Crystal & Space group & Case & Functional & Remark & Result \\
\hline
Sn2SeSTe2 & - & sheet & DFT-PBEsol & doubtful: it includes the strain energy of another functional's geometry & energy of mixing from SnSeTe and SnSTe as such sheets 1.531 meV/atom \\
InGa₂Al₃N₆ & Cm & Vac_Al (q = 0) (site 3 of 3), 36-atom cell & WC & - & net spin moment of the cell 3 μB; largest spin moment on one atom 0.254 μB \\
In₄AlAs₂Sb₃ & Cm & - & PET-MAD-S 1.6 (machine-learned potential) & - & lowest optical phonon at the zone centre (negative if imaginary) 41.07 cm⁻¹ \\
CdZnTe₂ & P4̄m2 & - & revPBE & - & volume 34 Å³/atom \\
Mg₂CdZnO₄ & P3m1 & - & MACE-MPA-0+D3(BJ) (machine-learned potential) & - & elastic constant C44 28.15 GPa; Poisson's ratio (Hill average) 0.365; longitudinal speed of sound in a polycrystal 5.864 km/s; transverse speed of sound in a polycrystal 2.700 km/s; elastic Debye temperature 385.4 K \\
Sn₃PbSeS₃ & P4/mmm & - & vdW-DF2 & - & volume 30 Å³/atom \\
TiS₂ & - & Vac_Ti (q = 0) in a sheet, 48-atom cell & DFT-PBEsol & doubtful: the moment doesn't fit the electron count, so bands are partly filled on this k-mesh & net spin moment of the cell 1.5 μB; largest spin moment on one atom 0.132 μB \\
Ti₂AlSi₂Ge & C2 & - & PET-OMat-S (machine-learned potential) & - & volume 15 Å³/atom \\